Calculated properties

Formula, Space group, Theory, Remark, Result
Tl5Cd2F13, I4/mmm, DFT-r2SCAN, -, mass per unit volume 7.73 g/cc; energy relative to the most stable decomposition products 40 meV/atom; E_coh per atom 3.32 eV atom⁻¹
Heusler Ru2TiAl, Fm-3m, the RPA on formation and cohesion (on PBEsol's orbitals), from hcp Ti, RPA formation energy -0.74 eV atom⁻¹
GdCuZn2P3, P63/mmc, DFT-r2SCAN, the magnetic order is undecided, net spin moment 0.99 μ_B/atom
MgVO3, R3c, DFT-r2SCAN, -, formation energy from the elements -2.76 eV atom⁻¹